{"formula": "amorphous In-Ga-Zn-O (In:Ga:Zn = 1:3:6)", "case": "O atom (bonded to 4 Zn; 2.97 Å from the defect) at interstitial H (charge +1; as a hydroxyl; nearest metals Zn at 2.4 Å, Zn at 2.5 Å, Zn at 2.5 Å, Zn at 2.6 Å and Ga at 2.8 Å)", "xc": "HSE06 on r2SCAN geometries", "remark": "such values missed their lab check; a learned potential made the glass; the sign means little, as η is near 1", "quadrupole coupling C_Q of ¹⁷O [MHz]": 2.23}
{"formula": "Si(110)-H surface", "case": "reaction SiCl4(g) + H* → SiCl3* + HCl(g) (exchange with a surface group; the two bonds swap partners) at a surface Si atom, 1.25 nm² cell", "xc": "transition-state theory on ωB97M-V//r2SCAN+rVV10", "remark": "not checked against measurements; another reaction may be faster", "log10 of the rate of crossing the barrier in s⁻¹ (from the gas at 1 Torr, per free site, 400 °C)": -18.1, "log10 of the rate of crossing the barrier in s⁻¹ (from the gas at 1 Torr, per free site, 600 °C)": -13.3, "log10 of the rate of crossing the barrier in s⁻¹ (from the gas at 1 Torr, per free site, 800 °C)": -10.3, "log10 of the rate of crossing the barrier in s⁻¹ (from the gas at 1 Torr, per free site, 1000 °C)": -8.2, "log10 of the rate constant of crossing the barrier in s⁻¹ (from the adsorbed state, 400 °C)": -9.7, "log10 of the rate constant of crossing the barrier in s⁻¹ (from the adsorbed state, 600 °C)": -4.5}
{"formula": "W-doped rutile TiO2 (2 W on Ti sites and 1 Ti vacancy per 8 formula units)", "case": "lowest arrangement found, stress-free, space group C2/m, the ideal rutile cell's axes a ≤ b", "xc": "r2SCAN+rVV10", "remark": "not checked against measurements; its symmetry isn't settled", "lattice constant a [Å]": 4.634, "lattice constant b [Å]": 4.634, "lattice constant c [Å]": 2.952, "volume per formula unit [Å³]": 31.70, "largest deviation of a cell angle from 90° [degrees]": 0.3}
{"formula": "Co at the (221)[1-10] Σ9 STGB of fcc Cu", "case": "substituting for Cu, 1.3 solute atoms per nm²", "xc": "PBEsol + Landauer transport", "remark": "the same calculation in r2SCAN missed its lab check on pure metals' clean boundaries; the solute hardly binds there; the solute's site lies off the boundary plane; what a magnetic solute adds depends strongly on the functional; may not be converged", "specific resistance added to the clean boundary's [fΩ m²]": 0.119, "specific resistance [fΩ m²]": 0.364, "mean electron reflection probability [%]": 29.3, "Landauer conductance per area [×10¹⁵ S/m²]": 0.8052}
{"formula": "zinc–cadmium neutral-atom pair in isolation", "case": "lowest electronic state found, relative to the separate atoms", "xc": "scalar-relativistic Hartree-Fock", "remark": "not checked against measurements", "interaction energy (1.4 Å apart) [eV]": 29.53, "interaction energy (1.5 Å apart) [eV]": 19.88, "interaction energy (1.6 Å apart) [eV]": 13.68, "interaction energy (1.8 Å apart) [eV]": 6.969, "interaction energy (2 Å apart) [eV]": 3.692, "interaction energy (2.2 Å apart) [eV]": 2.055}
{"formula": "β-Si3N4(0001) substrate with reactive-site densities of 6.0 NH2/nm² and 6.0 NH/nm²", "case": "reaction N-H* + SiMe2(NMe2)2 → N-SiMe2(NMe2)* + HNMe2 (first ligand exchange), 1.50 nm² cell", "xc": "r2SCAN+rVV10", "zero-point correction to the activation barrier (from the adsorbed state) [eV]": -0.03, "zero-point correction to the transition-state energy (relative to the separated reactants) [eV]": -0.02, "zero-point correction to the adsorption energy before reaction [eV]": 0.01, "zero-point correction to the reaction energy (from the separated reactants to the separated products) [eV]": 0.04}
{"formula": "amorphous HfO2 with 6.7 OH per 100 Å² of surface", "case": "reaction OH* + Hhfac → hfac* + H2O (Hhfac = hexafluoroacetylacetone (enol)), 1.19 nm² cell, gas at 10 Pa", "xc": "transition-state theory on rev-vdW-DF2//r2SCAN+rVV10", "remark": "this method missed its lab check on sticking probabilities; one patch of a glass that a learned potential made; with estimated vibrations", "log10 of the reaction probability per collision (250 °C)": -2.0}
{"formula": "gaseous IrF4⁻", "case": "triplet, anion of: iridium tetrafluoride", "xc": "r2SCAN-D4//ωB97X-D3(BJ)", "remark": "the singlet is spin-contaminated, so the true gap is probably about twice this", "electronic energy of the singlet relative to the triplet [eV]": 0.36}
{"formula": "Ta2N (ditantalum nitride)", "sg": "P-31m, no. 162", "case": "Mo diffusion by exchange with a vacancy, on Ta's site, paired with a vacancy of Ta", "xc": "RPBE on r2SCAN geometries", "remark": "not checked against measurements; activation energies built on it missed their lab check", "migration barrier (within the (001) plane) [eV]": 3.46, "upper bound on the migration barrier (in all three dimensions) [eV]": 4.22, "top of the highest hop in which the guest moves (above the lowest guest-vacancy pair) [eV]": 3.26}
{"formula": "antiparallel PtS2 homobilayer switching from AbC AcB to AbC BaC stacking by interlayer sliding", "case": "under a vertical pressure of 1 GPa, sites lettered from the bottom, anions in capitals", "xc": "HSE06-D3(BJ) on r2SCAN+rVV10 geometries", "remark": "not checked against measurements", "change in the electrostatic potential step (vacuum above minus below) [mV]": -231.4, "switchable 2D polarization (half the magnitude of the change in the vertical dipole per area) [pC/m]": 1.025}
{"formula": "gas-phase reaction ZrMe2 → ZrMe + Me", "xc": "PBE0-D3(BJ)", "remark": "a ground state's spin is unsure", "Zr-C distance to the leaving ligand in the reactant [Å]": 2.177, "total Wiberg-Mayer bond order to the leaving ligand": 0.95, "relaxed force constant of the bond that breaks [N/m]": 174, "Bader charge on the leaving ligand in the reactant [e]": -0.57, "electronic dissociation energy to unrelaxed fragments [kJ/mol]": 340}
{"formula": "Zr(NEtMe)4 adsorbed on amorphous Al2O3 with 7.2 OH per nm²", "case": "coverage 0.45 per nm², reacted: ZrC12H33N4 (with H from the surface, on O)", "xc": "r2SCAN+rVV10", "remark": "not checked against measurements; one small patch, and a learned potential made the glass; the surface is metastable, as it has a lower form; other products may be lower", "reactive adsorption energy from the gas (negative if exothermic) [eV]": -2.59}
{"formula": "clean MgO(100)", "case": "C atom (bonded to 2 H, N and C; one of 4 alike) of intact adsorbed Zr(NEtMe)4, coverage 0.71 per nm²", "xc": "r2SCAN ΔSCF on r2SCAN+rVV10 geometries", "remark": "its lab check passed, but had no case like this", "core-level C 1s binding energy (from the vacuum level of the adsorbate-free surface, calibrated to one measured line) [eV]": 290.12}
{"formula": "2H-MoS2 (P63/mmc) with Ta on 12.5% of the Mo sites (2.3×10²¹ cm⁻³)", "case": "bulk layered crystal, periodic array of neutral dopants, at the undoped r2SCAN+rVV10 lattice, no spin-orbit coupling", "xc": "LAK on r2SCAN+rVV10 geometries", "remark": "not checked against measurements", "Fermi level below the valence band edge (undoped host with as many holes in jellium) [eV]": 0.716}
{"formula": "baddeleyite (zirconium dioxide)", "case": "Mg_Zr, charge -2", "xc": "PBEsol", "distance from Mg to O (the 4th nearest O) [Å]": 2.19, "stretching force constant between Mg and O (the 4th nearest O) [eV/Å²]": -0.1, "distance from Mg to O (the 5th nearest O) [Å]": 2.25, "stretching force constant between Mg and O (the 5th nearest O) [eV/Å²]": -0.6, "distance from Mg to O (the 6th nearest O) [Å]": 2.25, "stretching force constant between Mg and O (the 6th nearest O) [eV/Å²]": -0.9}
{"formula": "Al2SiO5 glass", "case": "one Ar atom, at one cell's bottleneck, in a ring of 4 Al, 2 Si and 6 O atoms, centred 1.58 Å from the nearest atom of the undisturbed glass, closest contact Ar to O 2.51 Å, at the transition state", "xc": "r2SCAN+rVV10", "remark": "a learned potential made the glass; bonds of the glass change", "Bader charge of Ar [e]": -0.06, "largest displacement of an atom of the glass [Å]": 0.99, "strain energy of the glass [eV]": 1.85}